| Crystal | Symmetry | Method | Remark | ΔHf [eV/atom] | measured |
|---|---|---|---|---|---|
| Bi1 Ga1 O6 Te1 | P312, No. 149 | PBEsol | - | -1.4 | - |
| Al1 Cu1 Se1 Te1 | I212121, No. 24 | SCAN | doubtful: it includes the strain energy of another functional's geometry | -0.5 | - |
| Ni5Si2 | Cccm | r2SCAN-L | doubtful: it includes the strain energy of another functional's geometry | -0.4 | Ni5Si2 (P321): formation enthalpy -302 kJ/mol (298 K) |
| Al1 In2 Sb3 | Imm2, No. 44 | SOGGA | doubtful: it includes the strain energy of another functional's geometry | 0.0 | - |
| O6 Po1 Pt1 Sr1 | P312, No. 149 | r2SCAN+D3(BJ) | - | -1.4 | - |
| D019 MoRh3 | P63/mmc, No. 194 | MACE-MPA-0 (machine-learned potential) | - | -0.2 | - |
| Fe3AlInSi3 | P-1 | SevenNet-0 (machine-learned potential) | - | -0.4 | - |
| Ag1 Au1 Co2 Sn4 | C2/m, No. 12 | HSE06 | - | 0.1 | - |